DFT results

Within harmonic transition-state theory on rev-vdW-DF2, cyclo[CH$_2$CH$_2$CH$_2$CH$_2$CH$_2$CH]* + * → cyclo[CH$_2$CH$_2$CH$_2$CH$_2$CHCH]* + H* over Ru(10$\bar{1}$1) (remark: this method missed its lab check on barriers) is found to have a 200 °C forward rate constant, log10(k/s⁻¹) of 11.2, a 300 °C forward rate constant, log10(k/s⁻¹) of 11.7, a 400 °C forward rate constant, log10(k/s⁻¹) of 12.0 and a log10 of the reverse rate coefficient in s⁻¹ per surface site at 300 °C, for unit coverages of the reacting species of 5.5. adsorbed Si$_2$H$_6$ + adsorbed Br → adsorbed SiH$_3$SiH$_2$ + adsorbed HBr on Si-terminated TaSi$_2$(10$\bar{1}$2) was studied in harmonic transition-state theory on optB88-vdW//rev-vdW-DF2 (remark: the same calculation in rev-vdW-DF2 missed its lab check on barriers; an adsorbate has partly split), where its lg(k$_f$/s⁻¹) at 200 °C, site-normalised, unit coverages equals 0.3, its lg(k$_f$/s⁻¹) at 300 °C, site-normalised, unit coverages equals 2.7 and its lg(k$_f$/s⁻¹) at 400 °C, site-normalised, unit coverages equals 4.3. the reaction Mo(Cp)* → Mo(cyclo[CCHCHCHCH])* + H* on Si-terminated hexagonal MoSi2(10-11) was studied in harmonic transition-state theory on rev-vdW-DF2 (remark: this method missed its lab check on barriers), where its 200 °C forward rate constant, log10(k/s⁻¹) equals -3.7, its 300 °C forward rate constant, log10(k/s⁻¹) equals -0.9, its 400 °C forward rate constant, log10(k/s⁻¹) equals 1.0 and its log10 of the reverse rate coefficient in s⁻¹ per surface site at 300 °C, for unit coverages of the reacting species equals -0.7. Within harmonic transition-state theory on optB88-vdW//rev-vdW-DF2, the reaction CHCHCH* → C2H2* + CH* on Ni/Si-terminated NiSi(111) (remark: the same calculation in rev-vdW-DF2 missed its lab check on barriers; a much lower path may exist) is found to have a 200 °C forward rate constant, log10(k/s⁻¹) of -4.2, a 300 °C forward rate constant, log10(k/s⁻¹) of -1.2, a 400 °C forward rate constant, log10(k/s⁻¹) of 0.9 and a log10 of the reverse rate coefficient in s⁻¹ per surface site at 300 °C, for unit coverages of the reacting species of 0.7. the reaction AlH2(Cp)* → AlH2* + (Cp)* on Al-terminated Al3Ta(110) was studied in harmonic transition-state theory on RPBE//rev-vdW-DF2, where its 200 °C forward rate constant, log10(k/s⁻¹) equals 3.7, its 300 °C forward rate constant, log10(k/s⁻¹) equals 5.4, its 400 °C forward rate constant, log10(k/s⁻¹) equals 6.6, its log10 of the reverse rate coefficient in s⁻¹ per surface site at 300 °C, for unit coverages of the reacting species equals 9.8 and its log10 of the reactive sticking coefficient at 300 °C equals -0.2. Within harmonic transition-state theory on optB88-vdW//rev-vdW-DF2, the reaction Al(CH3CH(CH2)CH3)3* + Ni(tmeda)Cl2* → Al(CH3CH(CH2)CH3)3Cl* + Ni(tmeda)Cl* on Al/Ni-terminated NiAl(110) (tmeda: tetramethylethylenediamine) (remark: the same calculation in rev-vdW-DF2 missed its lab check on barriers; only an estimate, as no saddle converged) is found to have a lg(k$_f$/s⁻¹) at 200 °C, site-normalised, unit coverages of 12.0, a lg(k$_f$/s⁻¹) at 300 °C, site-normalised, unit coverages of 11.9, a lg(k$_f$/s⁻¹) at 400 °C, site-normalised, unit coverages of 11.8 and a log10 of the reverse rate coefficient in s⁻¹ per surface site at 300 °C, for unit coverages of the reacting species of 4.4. the reaction SiHCl* → SiCl* + H* on Ni-terminated δ-Ni2Si(100) (axes b < a < c) was studied in harmonic transition-state theory on optB88-vdW//rev-vdW-DF2 (remark: the same calculation in rev-vdW-DF2 missed its lab check on barriers), where its 200 °C forward rate constant, log10(k/s⁻¹) equals 10.7, its 300 °C forward rate constant, log10(k/s⁻¹) equals 11.2, its 400 °C forward rate constant, log10(k/s⁻¹) equals 11.5 and its log10 of the reverse rate coefficient in s⁻¹ per surface site at 300 °C, for unit coverages of the reacting species equals 11.6. the reaction NH3* + Cl* → NH2* + HCl* on Si-terminated C54-TiSi2(111) was studied in harmonic transition-state theory on r2SCAN+rVV10//rev-vdW-DF2 (remark: the same calculation in rev-vdW-DF2 missed its lab check on barriers), where its lg(k$_f$/s⁻¹) at 200 °C, site-normalised, unit coverages equals 2.7, its lg(k$_f$/s⁻¹) at 300 °C, site-normalised, unit coverages equals 4.5, its lg(k$_f$/s⁻¹) at 400 °C, site-normalised, unit coverages equals 5.7 and its log10 of the reverse rate coefficient in s⁻¹ per surface site at 300 °C, for unit coverages of the reacting species equals 9.0. the reaction WHCl4* + H* → WCl4* + H2* on W(110) was studied in harmonic transition-state theory on rev-vdW-DF2 (remark: this method missed its lab check on barriers; only an estimate, as no saddle converged), where its lg(k$_f$/s⁻¹) at 200 °C, site-normalised, unit coverages equals 0.4, its lg(k$_f$/s⁻¹) at 300 °C, site-normalised, unit coverages equals 2.9, its lg(k$_f$/s⁻¹) at 400 °C, site-normalised, unit coverages equals 4.6 and its log10 of the reverse rate coefficient in s⁻¹ per surface site at 300 °C, for unit coverages of the reacting species equals 8.5. Si(CH$_3$)$_2$(OC(CF$_3$)(CHC(CF$_3$)(O)))* dissociation to CH$_3$* + Si(CH$_3$)(OC(CF$_3$)(CHC(CF$_3$)(O)))* on the (111) facet of iridium was studied in harmonic transition-state theory on optB88-vdW//rev-vdW-DF2 (remark: the same calculation in rev-vdW-DF2 missed its lab check on barriers), where its 200 °C forward rate constant, log10(k/s⁻¹) equals 7.1, its 300 °C forward rate constant, log10(k/s⁻¹) equals 8.0, its 400 °C forward rate constant, log10(k/s⁻¹) equals 8.6 and its log10 of the reverse rate coefficient in s⁻¹ per surface site at 300 °C, for unit coverages of the reacting species equals 4.6. CHC* ⟶ C2* + H* at the Si-terminated (011) facet of PtSi (lattice constants b < a < c) was studied in harmonic transition-state theory on rev-vdW-DF2 (remark: this method missed its lab check on barriers), where its 200 °C forward rate constant, log10(k/s⁻¹) equals -7.4, its 300 °C forward rate constant, log10(k/s⁻¹) equals -4.0, its 400 °C forward rate constant, log10(k/s⁻¹) equals -1.5 and its log10 of the reverse rate coefficient in s⁻¹ per surface site at 300 °C, for unit coverages of the reacting species equals 3.9. the reaction (Cp)* → cyclo[CCHCHCHCH]* + H* on Al-terminated θ-CuAl2(001) was studied in harmonic transition-state theory on rev-vdW-DF2 (remark: this method missed its lab check on barriers; a much lower path may exist), where its 200 °C forward rate constant, log10(k/s⁻¹) equals -0.6, its 300 °C forward rate constant, log10(k/s⁻¹) equals 1.6, its 400 °C forward rate constant, log10(k/s⁻¹) equals 3.1 and its log10 of the reverse rate coefficient in s⁻¹ per surface site at 300 °C, for unit coverages of the reacting species equals 1.2. Within harmonic transition-state theory on RPBE//rev-vdW-DF2, direct dissociation of CN* to adsorbed C and adsorbed N over Mo(321) is found to have a 200 °C forward rate constant, log10(k/s⁻¹) of 1.0, a 300 °C forward rate constant, log10(k/s⁻¹) of 3.0, a 400 °C forward rate constant, log10(k/s⁻¹) of 4.5 and a log10 of the reverse rate coefficient in s⁻¹ per surface site at 300 °C, for unit coverages of the reacting species of 0.9. Within harmonic transition-state theory on RPBE//rev-vdW-DF2, the reaction CH3C(O)CHCCH2* → CH3C(O)CHCCH* + H* on Al/Ir-terminated IrAl(110) is found to have a 200 °C forward rate constant, log10(k/s⁻¹) of 7.1, a 300 °C forward rate constant, log10(k/s⁻¹) of 8.1, a 400 °C forward rate constant, log10(k/s⁻¹) of 8.8, a log10 of the reverse rate coefficient in s⁻¹ per surface site at 300 °C, for unit coverages of the reacting species of 4.9 and a log10 of the reactive sticking coefficient at 300 °C of 0.0. Within harmonic transition-state theory on optB88-vdW//rev-vdW-DF2, the reaction Me-amd* → CH3NC(CH3)NCH2* + H* on Al/Rh-terminated RhAl(110) (Me-amd: N,N'-dimethylacetamidinate) (remark: the same calculation in rev-vdW-DF2 missed its lab check on barriers) is found to have a 200 °C forward rate constant, log10(k/s⁻¹) of 5.4, a 300 °C forward rate constant, log10(k/s⁻¹) of 6.6, a 400 °C forward rate constant, log10(k/s⁻¹) of 7.5 and a log10 of the reverse rate coefficient in s⁻¹ per surface site at 300 °C, for unit coverages of the reacting species of 5.6. Cl atom transfer from adsorbed Al(C$_2$H$_5$)Cl$_2$ to the Al-terminated Al$_3$Ti(110) surface, leaving Al(C$_2$H$_5$)Cl* was studied in harmonic transition-state theory on r2SCAN+rVV10//rev-vdW-DF2 (remark: the same calculation in rev-vdW-DF2 missed its lab check on barriers), where its 200 °C forward rate constant, log10(k/s⁻¹) equals 10.4, its 300 °C forward rate constant, log10(k/s⁻¹) equals 10.8, its 400 °C forward rate constant, log10(k/s⁻¹) equals 11.1, its log10 of the reverse rate coefficient in s⁻¹ per surface site at 300 °C, for unit coverages of the reacting species equals 12.3 and its log10 of the reactive sticking coefficient at 300 °C equals 0.0. Within harmonic transition-state theory on optB88-vdW//rev-vdW-DF2, the reaction CH3CC* → CH2CC* + H* on Sc/Si-terminated ScSi(010) (axes c < a < b) (remark: the same calculation in rev-vdW-DF2 missed its lab check on barriers) is found to have a 200 °C forward rate constant, log10(k/s⁻¹) of 4.7, a 300 °C forward rate constant, log10(k/s⁻¹) of 6.0, a 400 °C forward rate constant, log10(k/s⁻¹) of 6.9 and a log10 of the reverse rate coefficient in s⁻¹ per surface site at 300 °C, for unit coverages of the reacting species of 4.0. the WCl$_5$* + SiH$_3$* → WCl$_4$* + SiH$_3$Cl* step on the (112) surface of tetragonal WSi$_2$ with Si termination was studied in harmonic transition-state theory on optB88-vdW//rev-vdW-DF2 (remark: the same calculation in rev-vdW-DF2 missed its lab check on barriers; the saddle is mainly another motion than the bond's breaking; a reactant or product has no intact minimum; further bonds break past the saddle), where its lg(k$_f$/s⁻¹) at 200 °C, site-normalised, unit coverages equals 5.9, its lg(k$_f$/s⁻¹) at 300 °C, site-normalised, unit coverages equals 6.8 and its lg(k$_f$/s⁻¹) at 400 °C, site-normalised, unit coverages equals 7.4. Within harmonic transition-state theory on r2SCAN+rVV10//rev-vdW-DF2, SiClI$_2$(ads) → SiI$_2$(ads) + Cl(ads) on CoSi(100) with mixed Co/Si termination (remark: the same calculation in rev-vdW-DF2 missed its lab check on barriers; the slab's lower magnetic state isn't used) is found to have a 200 °C forward rate constant, log10(k/s⁻¹) of 8.6, a 300 °C forward rate constant, log10(k/s⁻¹) of 9.3, a 400 °C forward rate constant, log10(k/s⁻¹) of 9.8 and a log10 of the reverse rate coefficient in s⁻¹ per surface site at 300 °C, for unit coverages of the reacting species of 6.8. the elementary step NH$_2$NH* + * → NH$_2$N* + H* on Rh(211) was studied in harmonic transition-state theory on r2SCAN+rVV10//rev-vdW-DF2 (remark: the same calculation in rev-vdW-DF2 missed its lab check on barriers; the slab's lower magnetic state isn't used), where its 200 °C forward rate constant, log10(k/s⁻¹) equals 4.1, its 300 °C forward rate constant, log10(k/s⁻¹) equals 6.0, its 400 °C forward rate constant, log10(k/s⁻¹) equals 7.4 and its log10 of the reverse rate coefficient in s⁻¹ per surface site at 300 °C, for unit coverages of the reacting species equals 3.4. the reaction Ti(N(CH3)2)2Cl2* + H* → Ti(N(CH3)2)2Cl* + HCl* on Al-terminated γ-TiAl(110) was studied in harmonic transition-state theory on r2SCAN+rVV10//rev-vdW-DF2 (remark: the same calculation in rev-vdW-DF2 missed its lab check on barriers; the energy of spin polarization is rev-vdW-DF2's; the slab's lower magnetic state isn't used), where its lg(k$_f$/s⁻¹) at 200 °C, site-normalised, unit coverages equals -12.8, its lg(k$_f$/s⁻¹) at 300 °C, site-normalised, unit coverages equals -8.1, its lg(k$_f$/s⁻¹) at 400 °C, site-normalised, unit coverages equals -4.9 and its log10 of the reverse rate coefficient in s⁻¹ per surface site at 300 °C, for unit coverages of the reacting species equals 6.3. the reaction Al(Me-amd)(CH3)* → Al(CH3)* + Me-amd* on Cu(111) (Me-amd: N,N'-dimethylacetamidinate) was studied in harmonic transition-state theory on RPBE//rev-vdW-DF2, where its 200 °C forward rate constant, log10(k/s⁻¹) equals -4.0, its 300 °C forward rate constant, log10(k/s⁻¹) equals -1.3, its 400 °C forward rate constant, log10(k/s⁻¹) equals 0.6 and its log10 of the reverse rate coefficient in s⁻¹ per surface site at 300 °C, for unit coverages of the reacting species equals 7.9. Within harmonic transition-state theory on optB88-vdW//rev-vdW-DF2, H atom transfer from adsorbed CH$_3$C to the Si-terminated NiSi$_2$(111) surface, leaving CH$_2$C* (remark: the same calculation in rev-vdW-DF2 missed its lab check on barriers) is found to have a 200 °C forward rate constant, log10(k/s⁻¹) of 3.8, a 300 °C forward rate constant, log10(k/s⁻¹) of 5.4, a 400 °C forward rate constant, log10(k/s⁻¹) of 6.5 and a log10 of the reverse rate coefficient in s⁻¹ per surface site at 300 °C, for unit coverages of the reacting species of 4.8. Within harmonic transition-state theory on r2SCAN+rVV10//rev-vdW-DF2, Cl atom transfer from adsorbed SiCl$_3$ to the Si-terminated Mo$_3$Si(110) surface, leaving SiCl$_2$* (remark: the same calculation in rev-vdW-DF2 missed its lab check on barriers) is found to have a 200 °C forward rate constant, log10(k/s⁻¹) of 8.7, a 300 °C forward rate constant, log10(k/s⁻¹) of 9.4, a 400 °C forward rate constant, log10(k/s⁻¹) of 10.0 and a log10 of the reverse rate coefficient in s⁻¹ per surface site at 300 °C, for unit coverages of the reacting species of 10.0.